Calculated properties

Within r²SCAN, t-phase ZrO2 (P42/nmc) with 12.5% Al (cation-site basis) and 3.12% compensating O vacancies (O-site basis) (on a (001) polar-phase template at -2% epitaxial strain, in its own energetically favored orientation, one Zr28Al4O62 quasirandom configuration) (remark: the same calculation in r2SCAN+rVV10 missed its lab check; the polar phase is strongly distorted; the tetragonal cell is distorted, and is tetragonal only on average) is found to have a relative energy (polar Pca2_1 film = 0) of -25.6 meV per formula unit.
t-phase HfO2 (P42/nmc) with 6.25% Y (cation-site basis) and 1.56% compensating O vacancies (O-site basis) (on a (001) polar-phase template at -1% epitaxial strain, in its own energetically favored orientation, one Hf30Y2O63 quasirandom configuration) was studied in HSE06 on r2SCAN+rVV10 geometries (remark: the same calculation in r2SCAN+rVV10 missed its lab check), where its relative energy (polar Pca2_1 film = 0) equals 38.7 meV per formula unit.
Sr-doped polar orthorhombic Hf0.5Zr0.5O2 (Pca2₁) with Sr on 6.25% of cation sites and charge-compensating vacancies on 3.12% of O sites (on a (001) polar-phase template at +2% epitaxial strain, in its own energetically favored orientation, one Hf15Zr15Sr2O62 quasirandom configuration) was studied in r²SCAN (remark: not checked against measurements), where its relative energy (polar Pca2_1 film = 0) equals -17.7 meV per formula unit.
Within r2SCAN+rVV10, Er-doped polar orthorhombic HfO2 (Pca2₁) with Er on 6.25% of cation sites and charge-compensating vacancies on 1.56% of O sites (on a (001) polar-phase template at -2% epitaxial strain, in its own energetically favored orientation, one Hf30Er2O63 quasirandom configuration) (remark: not checked against measurements) is found to have a relative energy (polar Pca2_1 film = 0) of -25.0 meV per formula unit.